- W2N3 (Cm): r2SCAN states at the Fermi level per eV per atom of its element (W 5d) 0.039, states at the Fermi level per eV per atom of its element (N 2p) 0.012
- Pd2Ca5Si (I4/mcm): r2SCAN states at the Fermi level per eV per atom of its element (Ca 3d) 0.38, states at the Fermi level per eV per atom of its element (Pd 4d) 0.083, states at the Fermi level per eV per atom of its element (Si 3p) 0.50
- Rh2LaCaN2 (P-4m2): r2SCAN states at the Fermi level per eV per atom of its element (Ca 3d) 0.14, states at the Fermi level per eV per atom of its element (La 5d) 0.20, states at the Fermi level per eV per atom of its element (La 4f) 0.049, states at the Fermi level per eV per atom of its element (Rh 4d) 0.52, states at the Fermi level per eV per atom of its element (N 2p) 0.24
- PtPd4Sc5 (P4/mmm): r2SCAN states at the Fermi level per eV per atom of its element (Sc 3d) 0.63, states at the Fermi level per eV per atom of its element (Pd 4d) 0.19, states at the Fermi level per eV per atom of its element (Pt 5d) 0.22
- VMgEu2O6 (C2/m): r2SCAN states at the Fermi level per eV per atom of its element (Eu 5d) 0.042, states at the Fermi level per eV per atom of its element (Eu 4f) 4.29, states at the Fermi level per eV per atom of its element (V 3d) 0.29, states at the Fermi level per eV per atom of its element (O 2p) 0.065
- Hf2Ni3 (I4/mmm): r2SCAN states at the Fermi level per eV per atom of its element (Hf 5d) 0.48, states at the Fermi level per eV per atom of its element (Ni 3d) 0.28
- Rh2PdCdO6 (Cmmm): r2SCAN states at the Fermi level per eV per atom of its element (Cd 4d) 0.021, states at the Fermi level per eV per atom of its element (Pd 4d) 0.49, states at the Fermi level per eV per atom of its element (Rh 4d) 1.04, states at the Fermi level per eV per atom of its element (O 2p) 0.28
- RhHf5Sb2 (I4/mcm): r2SCAN states at the Fermi level per eV per atom of its element (Hf 5d) 1.15, states at the Fermi level per eV per atom of its element (Rh 4d) 0.72, states at the Fermi level per eV per atom of its element (Sb 5s) 0.015, states at the Fermi level per eV per atom of its element (Sb 5p) 0.098
- Pt3PdBa2 (R-3m): r2SCAN states at the Fermi level per eV per atom of its element (Ba 5d) 0.20, states at the Fermi level per eV per atom of its element (Pd 4d) 0.14, states at the Fermi level per eV per atom of its element (Pt 5d) 0.24
- Be2Ni3Y (P6/mmm): r2SCAN states at the Fermi level per eV per atom of its element (Y 4d) 0.48, states at the Fermi level per eV per atom of its element (Ni 3d) 0.37
- Rh3MnSr2Sb4 (P-4m2): r2SCAN states at the Fermi level per eV per atom of its element (Sr 4d) 0.31, states at the Fermi level per eV per atom of its element (Mn 3d) 0.45, states at the Fermi level per eV per atom of its element (Rh 4d) 0.67, states at the Fermi level per eV per atom of its element (Sb 5s) 0.050, states at the Fermi level per eV per atom of its element (Sb 5p) 0.39
- HfTi3P (Pnma): r2SCAN states at the Fermi level per eV per atom of its element (Hf 5d) 0.72, states at the Fermi level per eV per atom of its element (Ti 3d) 0.92, states at the Fermi level per eV per atom of its element (P 3p) 0.065
- Cu2Sc2Si3 (Cmcm): r2SCAN states at the Fermi level per eV per atom of its element (Sc 3d) 0.50, states at the Fermi level per eV per atom of its element (Cu 3d) 0.069, states at the Fermi level per eV per atom of its element (Si 3p) 0.15
- LaMnCuP2 (I-4m2): r2SCAN states at the Fermi level per eV per atom of its element (La 5d) 0.30, states at the Fermi level per eV per atom of its element (La 4f) 0.041, states at the Fermi level per eV per atom of its element (Mn 3d) 0.26, states at the Fermi level per eV per atom of its element (Cu 3d) 0.078, states at the Fermi level per eV per atom of its element (P 3p) 0.14
- YRh2Pd3 (Cmmm): r2SCAN states at the Fermi level per eV per atom of its element (Y 4d) 0.21, states at the Fermi level per eV per atom of its element (Pd 4d) 0.53, states at the Fermi level per eV per atom of its element (Rh 4d) 1.31
- SrLaAgSi3 (Fmmm): r2SCAN states at the Fermi level per eV per atom of its element (Sr 4d) 0.41, states at the Fermi level per eV per atom of its element (La 5d) 1.29, states at the Fermi level per eV per atom of its element (La 4f) 0.071, states at the Fermi level per eV per atom of its element (Ag 4d) 0.070, states at the Fermi level per eV per atom of its element (Si 3p) 0.22
- Pt5Be4Zn (P4/mmm): r2SCAN states at the Fermi level per eV per atom of its element (Pt 5d) 0.14, states at the Fermi level per eV per atom of its element (Zn 3d) 0.008
- RuMnLaC2 (I-4m2): r2SCAN states at the Fermi level per eV per atom of its element (La 5d) 0.49, states at the Fermi level per eV per atom of its element (La 4f) 0.12, states at the Fermi level per eV per atom of its element (Mn 3d) 0.63, states at the Fermi level per eV per atom of its element (Ru 4d) 0.47, states at the Fermi level per eV per atom of its element (C 2p) 0.19
- Ga2Ba3Ge3 (Cmcm): r2SCAN states at the Fermi level per eV per atom of its element (Ba 5d) 0.29, states at the Fermi level per eV per atom of its element (Ga 4s) 0.024, states at the Fermi level per eV per atom of its element (Ga 4p) 0.12, states at the Fermi level per eV per atom of its element (Ge 4s) 0.023, states at the Fermi level per eV per atom of its element (Ge 4p) 0.24
- Ni3La4O10 (Cmce): r2SCAN+U states at the Fermi level per eV per atom of its element (La 5d) 0.006, states at the Fermi level per eV per atom of its element (La 4f) 0.005, states at the Fermi level per eV per atom of its element (Ni 3d) 0.19, states at the Fermi level per eV per atom of its element (O 2p) 0.12
- Sr3Rh2Zn9 (Immm): r2SCAN states at the Fermi level per eV per atom of its element (Sr 4d) 0.59, states at the Fermi level per eV per atom of its element (Rh 4d) 0.54, states at the Fermi level per eV per atom of its element (Zn 3d) 0.008
- HfMgSc4 (P4/mmm): r2SCAN states at the Fermi level per eV per atom of its element (Sc 3d) 0.62, states at the Fermi level per eV per atom of its element (Hf 5d) 0.90
- PtNi8Co4 (C2/m): r2SCAN states at the Fermi level per eV per atom of its element (Co 3d) 0.99, states at the Fermi level per eV per atom of its element (Ni 3d) 0.87, states at the Fermi level per eV per atom of its element (Pt 5d) 0.53
- MnVAs2 (P-3m1): r2SCAN states at the Fermi level per eV per atom of its element (V 3d) 0.71, states at the Fermi level per eV per atom of its element (Mn 3d) 0.30, states at the Fermi level per eV per atom of its element (As 4s) 0.020, states at the Fermi level per eV per atom of its element (As 4p) 0.16
- Mg9CaSr2 (R-3m): r2SCAN states at the Fermi level per eV per atom of its element (Sr 4d) 1.11, states at the Fermi level per eV per atom of its element (Ca 3d) 0.89
- La2Rh4AuSb3 (P-4m2): r2SCAN states at the Fermi level per eV per atom of its element (La 5d) 0.42, states at the Fermi level per eV per atom of its element (La 4f) 0.063, states at the Fermi level per eV per atom of its element (Rh 4d) 0.59, states at the Fermi level per eV per atom of its element (Au 5d) 0.099, states at the Fermi level per eV per atom of its element (Sb 5s) 0.010, states at the Fermi level per eV per atom of its element (Sb 5p) 0.30
- Cu4Ni3Ca2 (Fmmm): r2SCAN states at the Fermi level per eV per atom of its element (Ca 3d) 0.24, states at the Fermi level per eV per atom of its element (Ni 3d) 0.70, states at the Fermi level per eV per atom of its element (Cu 3d) 0.082
- La2YScS4 (P2/m): r2SCAN states at the Fermi level per eV per atom of its element (La 5d) 0.73, states at the Fermi level per eV per atom of its element (La 4f) 0.20, states at the Fermi level per eV per atom of its element (Y 4d) 0.50, states at the Fermi level per eV per atom of its element (Sc 3d) 0.81, states at the Fermi level per eV per atom of its element (S 3p) 0.065
- Ta2VW5 (I4/mmm): r2SCAN states at the Fermi level per eV per atom of its element (Ta 5d) 0.28, states at the Fermi level per eV per atom of its element (V 3d) 0.59, states at the Fermi level per eV per atom of its element (W 5d) 0.36
- V5Ru6Ir (Immm): r2SCAN states at the Fermi level per eV per atom of its element (V 3d) 0.85, states at the Fermi level per eV per atom of its element (Ru 4d) 0.50, states at the Fermi level per eV per atom of its element (Ir 5d) 0.80
- Ag3BaSi (I4mm): r2SCAN states at the Fermi level per eV per atom of its element (Ba 5d) 0.48, states at the Fermi level per eV per atom of its element (Ag 4d) 0.050, states at the Fermi level per eV per atom of its element (Si 3p) 0.46
- Zn6MgCa2 (P-3m1): r2SCAN states at the Fermi level per eV per atom of its element (Ca 3d) 0.56, states at the Fermi level per eV per atom of its element (Zn 3d) 0.006